Computed values

| formula | system | functional | remark | quadrupole coupling C_Q of ²H [MHz] | field-gradient asymmetry η |
|---|---|---|---|---|---|
| amorphous InGaZnO_x (In/Ga/Zn molar ratio 2/2/1) | H atom (of a hydroxyl; nearest O at 0.987 and 1.94 Å; its O has Ga at 1.97 Å (which has 5 O), Zn at 2.08 Å (4 O), In at 2.32 Å (3 O)) at interstitial H (charge -1; as a hydroxyl; nearest metals Ga at 2.4 Å, Zn at 2.4 Å, Ga at 2.6 Å, In at 2.8 Å and Zn at 2.9 Å) | LAK on r2SCAN geometries | such values missed their lab check, which had only other elements; a learned potential made the glass; it may ionize in a larger cell; metals trap two of the electrons, and in HSE06 such forms are almost never as stable as charge +1 | 0.230 | 0.08 |
| amorphous InGaZnO_x (In/Ga/Zn molar ratio 1/1/4) | H atom (of a hydroxyl; nearest O at 0.982 and 1.95 Å; its O has Zn at 2.02 Å (which has 4 O), Zn at 2.09 Å (4 O), In at 2.27 Å (5 O)) at an O vacancy holding two H (charge +2; as one H on metal and a hydroxyl; the missing O was bonded to 1 In and 3 Zn; nearest metals Zn at 1.9 Å, Zn at 2.0 Å, Zn at 2.4 Å, In at 2.6 Å and Ga at 3.1 Å) | HSE06 on r2SCAN geometries | such values missed their lab check, which had only other elements; a learned potential made the glass | 0.246 | 0.02 |
| low-density a-InGaZnO₄ model with ρ = 5.53 g·cm⁻³ | H atom (neighbours Ga at 1.68 Å (which has 4 O), In at 2.03 Å (5 O); nearest O at 2.43 and 2.51 Å) at an O vacancy holding one H (charge +1; as H on metal; the missing O was bonded to 3 In and 1 Ga; nearest metals Ga at 1.9 Å, In at 2.3 Å, In at 2.4 Å, In at 2.5 Å and In at 3.0 Å) | HSE06 on r2SCAN geometries | such values missed their lab check, which had only other elements; a learned potential made the glass | 0.045 | 0.66 |
| amorphous In-Ga-Zn oxide (In:Ga:Zn = 1:1:2) | H atom (of a hydroxyl; nearest O at 0.966 and 2.61 Å; its O has Ga at 1.88 Å (which has 4 O), In at 2.15 Å (4 O)) at interstitial H (charge -1; as a hydroxyl; nearest metals Ga at 2.4 Å, In at 2.6 Å, Zn at 2.9 Å, Ga at 3.1 Å and Ga at 3.3 Å) | LAK on r2SCAN geometries | such values missed their lab check, which had only other elements; a learned potential made the glass; metals trap two of the electrons, and in HSE06 such forms are almost never as stable as charge +1; includes a lasting rearrangement of the glass | 0.299 | 0.07 |
| amorphous In-Ga-Zn oxide (In:Ga:Zn = 3:1:1) | H atom (of a hydroxyl; nearest O at 0.972 and 2.21 Å; its O has Ga at 1.94 Å (which has 4 O), Zn at 2.06 Å (4 O)) at interstitial H (charge +1; as a hydroxyl; nearest metals Ga at 2.4 Å, Zn at 2.7 Å, Zn at 2.8 Å, Zn at 2.9 Å and Ga at 3.0 Å) | LAK on r2SCAN geometries | such values missed their lab check, which had only other elements; a learned potential made the glass | 0.282 | 0.04 |
| amorphous InGaZnO_x (In/Ga/Zn molar ratio 3/2/1) | H atom (neighbours Ga at 1.60 Å (which has 3 O); nearest O at 2.81 and 2.89 Å) at an O vacancy holding one H (charge +1; as H on metal; the missing O was bonded to 2 In, 1 Ga and 1 Zn; nearest metals Ga at 1.9 Å, Zn at 2.5 Å, In at 2.7 Å, In at 3.1 Å and In at 3.6 Å) | LAK on r2SCAN geometries | such values missed their lab check, which had only other elements; a learned potential made the glass | 0.069 | 0.08 |
| amorphous InGaZnO_x (In/Ga/Zn molar ratio 3/1/2) | H atom (of a hydroxyl; nearest O at 0.977 and 1.91 Å; its O has In at 2.27 Å (which has 6 O), In at 2.30 Å (5 O), In at 2.32 Å (6 O)) at interstitial H (charge -1; as a hydroxyl; nearest metals In at 2.3 Å, In at 2.4 Å, In at 2.4 Å, In at 2.8 Å and In at 2.9 Å) | HSE06 on r2SCAN geometries | such values missed their lab check, which had only other elements; a learned potential made the glass; it may ionize in a larger cell; metals trap two of the electrons, and in HSE06 such forms are almost never as stable as charge +1 | 0.259 | 0.06 |
| Ga₂O₃ in the amorphous state | H atom (neighbours Ga at 1.52 Å (which has 3 O); nearest O at 2.38 and 2.58 Å) at interstitial H (charge -1; as H on metal; nearest metals Ga at 1.5 Å, Ga at 2.9 Å, Ga at 2.9 Å, Ga at 3.0 Å and Ga at 3.0 Å) | r²SCAN | such values missed their lab check, which had only other elements; a learned potential made the glass; usually not the lowest form at this charge; includes a lasting rearrangement of the glass | 0.082 | 0.02 |